With HSE06 on r2SCAN geometries, we obtain for the perfect basal screw dislocation in InN (P63mc) (Burgers vector 1/3⟨11-20⟩, line along ⟨11-20⟩, core structure: glide set, reconstructed with a double period, dipole array with cores 17 Å apart) (remark: not checked against measurements) a line energy (core and elastic parts) of 1.076 eV/Å.

Calculations on the extrinsic Frank partial in cubic Si (Fd-3m) (Burgers vector 1/3⟨111⟩, line along ⟨110⟩, fault plane (111), core structure: 5/7 ring, with every atom fourfold, dipole array with cores 19 Å apart) with HSE06 on r2SCAN geometries (remark: not checked against measurements) yield a line energy (core, elastic and stacking fault parts) of 1.091 eV/Å.

Calculations on the Frank partial of interstitial type in AlAs (F-43m) (Burgers vector 1/3⟨111⟩, line along ⟨110⟩, fault plane (111), lowest core structure found, dipole array with cores 19 Å apart) with dielectric-dependent r2SCAN hybrid on r2SCAN geometries (remark: not checked against measurements; the cell has little or no gap, so it may not be converged; a split core, whose energy depends on the cell) yield a line energy (core, elastic and stacking fault parts, mean of the Al and As cores) of 1.073 eV/Å.

With HSE06 on r2SCAN geometries, we obtain for the 30° Shockley partial dislocation in cubic CdTe (F-43m) (Burgers vector 1/6⟨112⟩, line along ⟨110⟩, glide plane (111), core structure: shuffle set, without the glide set's core column, dipole array with cores 21 Å apart) (remark: not checked against measurements; the cell has little or no gap, so it may not be converged) a line energy (core, elastic and stacking fault parts, mean of the Cd and Te cores) of 0.453 eV/Å.

Calculations on the 1/2⟨110⟩ dislocation of 60° character in cubic Pt (Fm-3m) (Burgers vector 1/2⟨110⟩, line along ⟨110⟩, glide plane (111), dipole array with cores 22 Å apart) with RPBE on PBEsol geometries (remark: not checked against measurements) yield a line energy (core and elastic parts) of 0.681 eV/Å.

Calculations on the 71° mixed 1/2⟨111⟩ dislocation in cubic W (Im-3m) (Burgers vector 1/2⟨111⟩, line along ⟨111⟩, glide plane (110), dipole array with cores 22 Å apart) with RPBE on PBEsol geometries (remark: not checked against measurements) yield a line energy (core and elastic parts) of 1.991 eV/Å.

With HSE06 on r2SCAN geometries, we obtain for the screw-oriented perfect dislocation in cubic GaSb (F-43m) (Burgers vector 1/2⟨110⟩, line along ⟨110⟩, core structure: glide set, reconstructed with a double period, dipole array with cores 21 Å apart) (remark: not checked against measurements) a line energy (core and elastic parts) of 0.650 eV/Å.

With RPBE on PBEsol geometries, we obtain for the 1/2⟨111⟩ dislocation of edge character in cubic Ta (Im-3m) (Burgers vector 1/2⟨111⟩, line along ⟨112⟩, glide plane (110), dipole array with cores 25 Å apart) (remark: not checked against measurements) a line energy (core and elastic parts) of 1.081 eV/Å.

With dielectric-dependent r2SCAN hybrid on r2SCAN geometries, we obtain for the 30° Shockley partial dislocation in cubic BP (F-43m) (Burgers vector 1/6⟨112⟩, line along ⟨110⟩, glide plane (111), core structure: glide set, with its core atoms paired along the line, dipole array with cores 15 Å apart) (remark: not checked against measurements) a line energy (core, elastic and stacking fault parts, mean of the B and P cores) of 0.820 eV/Å.

Calculations on the 60° perfect dislocation in cubic Ge (Fd-3m) (Burgers vector 1/2⟨110⟩, line along ⟨110⟩, glide plane (111), core structure: glide set, with a 5/7 ring and its core atoms paired along the line, dipole array with cores 20 Å apart) with r²SCAN (remark: not checked against measurements; the cell has little or no gap, so it may not be converged) yield a line energy (core and elastic parts) of 0.929 eV/Å.

With HSE06 on r2SCAN geometries, we obtain for the 90° Shockley partial in ZnS (F-43m) (Burgers vector 1/6⟨112⟩, line along ⟨110⟩, glide plane (111), lowest core structure found, dipole array with cores 18 Å apart) (remark: not checked against measurements; a split core, whose energy depends on the cell) a line energy (core, elastic and stacking fault parts, mean of the S and Zn cores) of 0.587 eV/Å.

Calculations on the 71° mixed 1/2⟨111⟩ dislocation in cubic Fe (Im-3m) (Burgers vector 1/2⟨111⟩, line along ⟨111⟩, glide plane (110), dipole array with cores 21 Å apart) with r2SCAN on RPBE geometries (remark: not checked against measurements) yield a line energy (core and elastic parts) of 0.950 eV/Å.